DFT results

We ran rev-vdW-DF2 on subsurface interstitial H under the Pt(111) surface (the most weakly bound atom of an adsorbed layer of 10.6 H atoms/nm² (5 per cell), with the others left on the surface, most stable site up to 2.15 Å deep) (remark: this method missed its lab check on pure metals) and found that its E − E(H on surface) is 0.75 eV. We ran rev-vdW-DF2 on interstitial hydrogen just below the molybdenum (111) surface (1.9 hydrogen atoms per nm², in the most stable of the sites lying 2.15 to 4.3 Å under the surface) (remark: this method missed its lab check on pure metals) and found that its E − E(H on surface) is 1.08 eV. When interstitial hydrogen just below the palladium (111) surface (9 H* per cell, areal density 15.1 nm⁻², weakest-binding one moved to its minimum-energy site in the first 2.15 Å under the surface, other H* staying adsorbed) is calculated with rev-vdW-DF2 (remark: this method missed its lab check on pure metals), the E − E(H on surface) is 0.38 eV. We ran rev-vdW-DF2 on interstitial H in the subsurface of Al-terminated NiAl(100) (1.5 hydrogen atoms per nm², in the most stable of the sites lying 2.15 to 4.3 Å under the surface) (remark: this method missed its lab check on pure metals) and found that its E − E(H on surface) is 1.29 eV.